DFT results

- Si(100)-(2×1):F with one F per dimer atom, etch step (*Si)2(*SiF)SiF + CF2(g) → (*Si)2SiF-CF2-*SiF (CF2 inserting into the Si-Si dimer bond), simulation cell of 1.18 nm²: HSE06-D3(BJ)//r²SCAN+rVV10 with a ωB97M-V cluster correction (remark: not checked against measurements) adsorption energy before reaction (negative if bound) -0.30 eV, reaction energy (from the separated reactants to the product) -2.46 eV
- amorphous SiO2 with 4.1 OH per nm², reaction O-H* + SiH(NMe2)3 → O-Si(NMe2)3* + H2 (first ligand exchange), 1.45 nm² cell: rev-vdW-DF2//r²SCAN+rVV10 (remark: not checked against measurements; one patch of a glass that a learned potential made) adsorption energy before reaction (negative if bound) -1.26 eV, reaction energy (from the separated reactants to the separated products) -1.73 eV, reaction energy (from the separated reactants to the separated products, at the best site found) -2.04 eV, reaction energy (from the separated reactants to the adsorbed products, before desorption) -1.56 eV